First-principles data

| Compound | Case | Theory | Remark | Result |
|---|---|---|---|---|
| amorphous InGaZnO4 | Ga atom (neighbours O at 1.86, 1.89, 1.92, 1.93 and 2.00 Å; nearest metal In at 2.94 Å), defect-free, quenched sample 7 | HSE06 ΔSCF on r²SCAN geometries | not checked against measurements; a learned potential made the glass | Ga 2p BE shift vs. mean Ga BE of the defect-free film -0.28 eV |
| 2-atom ruthenium nucleus on α-cristobalite SiO$_{2}$(101) bearing 4.9 single (non-geminal) silanols per nm² | prior to any reaction with the substrate | HSE06+D3(BJ)//r²SCAN+rVV10 | the same calculation in r2SCAN+rVV10 missed its lab check; rests on an intact structure that is metastable against reacting with the surface; the flat form isn't level | energy of the heaped or upright form less the flat-lying form -0.03 eV |